DFT results

With TASK, we obtain for O_i near the a-HfO₂/a-Al₂O₃ interface (0.9 Å into the amorphous HfO2 from interface 1, bonded to 1 Hf + 1 O at charge +2, bonded to 2 Al + 1 Hf at charge -2) (remark: one site in one model; the glass itself may hold the carrier; includes a wider rearrangement of the stack; not converged with the cell's size; its depth differs with its charge; the same calculation in HSE06 missed its lab check) an ε(0/-2) − E_VBM, a-HfO₂ of 0.67 eV.